Simulation summary

CrNbO5 (P1, #1)
functional: r2SCAN+U+rVV10
ρ: 4.41 g cm⁻³
energy above the convex hull of competing phases: 74 meV/atom

CoGaNbS4 (P21/m)
functional: r2SCAN+rVV10
maximum local magnetic moment: 2.05 Bohr magnetons
saturation magnetization: 0.00 T
magnitude of the spin polarization at the Fermi level: 0.00 %
energy gain of the FM state over the most stable alternative spin configuration: -88 meV per magnetic atom

TiGeRuO6 (P-1, #2)
functional: r2SCAN
maximum local magnetic moment: 1.02 Bohr magnetons
saturation magnetization: 0.00 T

Fe2AlVO6 (R3, #146)
functional: HSE06
total magnetic moment per atom: 0.8 μB per atom

ScSi2O6 (P-1, #2)
functional: r2SCAN
enthalpy of formation: -3.0 eV atom⁻¹

Fe2CoCu (Fm-3m, #225)
functional: r2SCAN
ρ: 8.31 g cm⁻³
energy above the convex hull of competing phases: 169 meV/atom
cohesive energy (E_coh): 4.44 eV atom⁻¹
Fermi-level density of states: 0.49 per eV per atom

Ti2VSiP5 (Pmmn, #59)
functional: r2SCAN+rVV10
ρ: 4.42 g cm⁻³
energy above the convex hull of competing phases: 89 meV/atom
cohesive energy (E_coh): 4.92 eV atom⁻¹
Fermi-level density of states: 0.30 per eV per atom

KLiLa5MoTc4O18 (P1, #1), transition: Curie
functional: HSE06 fit to orders
Curie temperature T_C in the mean-field approximation (energy-mapping method, HSE06): 1024 K
Curie-Weiss temperature from HSE06 energy mapping: -902 K
magnon bandwidth from HSE06 energy mapping: 216 meV
spin-wave stiffness constant from a fit to HSE06 energies of magnetic configurations: 1483 meV Å²

Mn4CoGe (P42/mmc, #131)
functional: r2SCAN
atomic volume: 14 Å³ per atom

Sr4ON2 (P2/m, #10)
functional: r2SCAN
total magnetic moment per atom: 0.0 μB per atom

Cu4Co5Se8 (P4/mmm), (001) surface
functional: r2SCAN
E_surf: 0.5 J/m2

MgZr(BO3)2 (R-3, #148)
functional: HSE06
calculated band-gap energy: 6.1 eV

Lu2In3P5 (P2/m, #10)
functional: r2SCAN+rVV10
atomic volume: 23 Å³ per atom

ScIrSi (Pnma, #62)
functional: r2SCAN
atomic volume: 16 Å³ per atom

Ni3Fe5AlCr3O15N (Cm, #8)
functional: r2SCANh
E_g (r2SCANh): 2.14 eV
difference between the direct and fundamental band gaps (r2SCANh): 0.01 eV

Al4TaV3B2O16 (P2/m, #10)
functional: HSE06
enthalpy of formation: -2.9 eV atom⁻¹

TaMn2B4 (Immm), (112) surface
functional: r2SCAN
E_surf: 2.4 J/m2

Ti2Co2In (P4/mbm, #127)
functional: r2SCAN
total magnetic moment per atom: 0.0 μB per atom

TcRu3 (Pmma, #51)
functional: r2SCAN
total magnetic moment per atom: 0.0 μB per atom

K4BN2Cl (Pmm2, #25)
functional: r2SCAN
total magnetic moment per atom: 0.0 μB per atom

Mn2NbAl (Fm-3m, #225), (331) slab
functional: PBEsol
work function Φ: 4.1 eV

Fe3O4 (Pmma, #51)
functional: r2SCAN+U
remark: the magnetic order is undecided
maximum local magnetic moment: 3.91 Bohr magnetons
saturation magnetization: 0.60 T
energy gain of the FM state over the most stable alternative spin configuration: -157.5 meV per magnetic atom
experimental value: Fe3O4 (Fd-3m): ordered moment 3.82 μB (for Fe, A site, polarized neutron diffraction), saturation magnetisation 0.603 T (bulk value)

V2MoO8 (P-1)
functional: r2SCAN+rVV10
B_0: 45 GPa

BeAl2Sn2N4 (Pmn21, #31)
functional: r2SCAN+rVV10
ρ: 5.07 g cm⁻³
energy above the convex hull of competing phases: 56 meV/atom
cohesive energy (E_coh): 5.10 eV atom⁻¹
Fermi-level density of states: 0.05 per eV per atom

β-NaFeO2-type MgSnN2, (320) slab
functional: r2SCAN
remark: may be polar
E_surf: 1.9 J/m2

Hf2GeO6 (C2/c, #15)
functional: r2SCAN
ρ: 9.12 g cm⁻³
energy above the convex hull of competing phases: 11 meV/atom
cohesive energy (E_coh): 6.88 eV atom⁻¹

2H-SnS2 (P-3m1)
functional: the RPA on formation and cohesion (on r2SCAN's orbitals)
remark: from white Sn
formation energy from exact exchange plus RPA correlation (EXX+RPA): -0.55 eV atom⁻¹
experimental value: formation enthalpy -153.6 kJ/mol (hexagonal, 298.15 K)

CoNiSi (Pnma)
functional: r2SCAN
enthalpy of formation: -0.4 eV atom⁻¹

HfTi3Fe2Pd3Sn4 (P42mc, #105)
functional: r2SCAN
remark: the magnetic order is undecided
maximum local magnetic moment: 2.51 Bohr magnetons
saturation magnetization: 0.15 T
magnitude of the spin polarization at the Fermi level: 43 %
energy gain of the FM state over the most stable alternative spin configuration: 0.0 meV per magnetic atom

NiAlTaO6 (P-31c, #163)
functional: r2SCAN+U
ρ: 7.05 g cm⁻³
energy above the convex hull of competing phases: 97 meV/atom

Li3MoO4(OH) (P-1, #2)
functional: r2SCAN
ρ: 3.62 g cm⁻³
energy above the convex hull of competing phases: 37 meV/atom
cohesive energy (E_coh): 4.77 eV atom⁻¹

CsMgBe3F9 (P-6c2, #188)
functional: r2SCAN
B_0: 53 GPa